Computed values

fluorinated monoclinic HfO2(001), with 7.6 bridging F per nm², F atom (bonded to Mo; F-Mo 1.83 Å) of intact adsorbed MoF6, coverage 0.95 per nm²; r2SCAN ΔSCF on r2SCAN+rVV10 geometries (remark: not checked against measurements; one of several forms of this termination; the surface is metastable, as it has a lower form; partly dissociated, with a bond stretched by over 18%; at best metastable, as a reacted form is lower; less sure, as electrons probably drifted into a level that the hole pulls down); F 1s core-electron binding energy shift (ΔCEBE) relative to F bound to Mo in an isolated MoF6 molecule -2.10 eV; final-state term of ΔBE(F 1s) vs. gas-phase MoF6 (reference F bonded to Mo) -1.58 eV